DFT results

trigonal Cs3As2Cl9 (space group P-3m1) by r²SCAN+rVV10 shifted to the HSE06 gap => onset of direct absorption at 1 per μm 3.24 eV, calculated onset above band gap 0.04 eV, onset of direct absorption at 10 per μm 3.52 eV, direct absorption at 589 nm 0.00 per μm, efficiency of an ideal solar cell 0.5 μm thick by direct absorption 2.5 %
orthorhombic YMgSn3 (space group Pbcm) by r2SCAN => electrons per atom (filled shells, Y 4d) 2.3, band centre from the Fermi level (filled shells, Y 4d) -2.12 eV, electrons per atom (filled shells, Sn 5s) 1.5, band centre from the Fermi level (filled shells, Sn 5s) -7.16 eV, electrons per atom (filled shells, Sn 5p) 2.9, band centre from the Fermi level (filled shells, Sn 5p) -2.54 eV
tetragonal LaPd4Au2 (space group I4/mmm) by r2SCAN => bulk modulus 139 GPa
monoclinic Bi3O4F (space group C2) by r2SCAN => electron density of states mass 0.96 m_e, effective density of conduction states at 300 K 2.4e+19 per cm³, distance to the next conduction band 0.22 eV, hole mass 2.8 m_e, hole density of states mass 4.6 m_e, effective density of valence states at 300 K 2.5e+20 per cm³
orthorhombic Mg3In3Sn2 (space group Pmmm) by r2SCAN => mean Bader basin volume (Mg) 8.3 Å³, mean Bader basin volume (In) 31.0 Å³, mean Bader basin volume (Sn) 36.9 Å³
monoclinic SrLaCoRuO6 (space group Pc) by HSE06 => calculated band gap 2.21 eV
orthorhombic La2CuN (space group Cmcm) by r2SCAN => states at the Fermi level per eV per atom of its element (La 5d) 0.64, states at the Fermi level per eV per atom of its element (La 4f) 0.077, states at the Fermi level per eV per atom of its element (Cu 3d) 0.051, states at the Fermi level per eV per atom of its element (N 2p) 0.072
trigonal Mn2AtBr3 (space group P-3m1) by r²SCAN+U+rVV10 shifted to the HSE06 gap => refractive index at long wavelengths 2.06, electronic permittivity 4.23, refractive index at 589 nm 2.12, birefringence at long wavelengths 0.033, birefringence at 589 nm 0.038, Abbe number 22
Li3NiOF3 (space group P4/mmm) by r²SCAN+U shifted to the HSE06 gap => onset of direct absorption at 1 per μm 5.02 eV, calculated onset above band gap 0.41 eV, onset of direct absorption at 10 per μm 5.26 eV, direct absorption at 589 nm 0.00 per μm, efficiency of an ideal solar cell 0.5 μm thick by direct absorption 0.0 %
tetragonal Sr2Rh3PtSb4 (space group P-4m2) by r2SCAN => unscreened plasma energy of free electrons 4.26 eV, least unscreened plasma energy over polarisations 2.70 eV, lowest plasmon 14.37 eV, plasmonic quality −ε1/ε2 at 633 nm 0.35, sunlight absorbed by an opaque piece 42 %, daylight through a 10 nm film 45 %
tetragonal SrPd4In8 (space group I4/mmm) by r2SCAN => states at the Fermi level 0.35 per eV per atom
FePt6Ag (space group P4/mmm) by r2SCAN => permittivity at 633 nm (ε1) -18, permittivity at 633 nm (ε2) 28
orthorhombic Sr3Ge2Si2 (space group Immm) by r2SCAN => resistivity times mean free path along worst axis 41.5 ×10⁻¹⁶ Ω m²
hexagonal CaNi2Zn9 (space group P6/mmm) by r2SCAN => reflectance (450 nm) 60 %, reflectance (550 nm) 62 %, reflectance (633 nm) 56 %, reflectance (650 nm) 56 %
tetragonal PdAuGa4 (space group P4/mmm) by r2SCAN => reflectance (450 nm) 65 %, reflectance (550 nm) 56 %, reflectance (633 nm) 66 %, reflectance (650 nm) 69 %
orthorhombic Ba3Au4Ga4 (space group Immm) by r2SCAN => formation energy -0.66 eV per atom